| Compound | Space group | Method | D_calc [g/cm³] | Energy above the lowest-energy combination of other phases [meV per atom] | Energy of cohesion [eV per atom] |
|---|---|---|---|---|---|
| In2BiS4 | P4/nnc, no. 126 | r2SCAN meta-GGA | 4.76 | 22 | 3.33 |